Calculated properties

crystal  system  theory  CQ(¹⁴N) [MHz]  local spin population from Voronoi analysis [electrons]
AlN  defect pair of aluminum-site lithium and aluminum-site titanium, charge -2, spin 1/2, about Cs symmetry, nucleus: N with 2 Al at 1.82 Å, 1 Ti at 1.86 Å and 1 Li at 2.08 Å, 1.86 Å from the atom with the most spin  r²SCAN on HSE06 geometries  -0.83  -0.022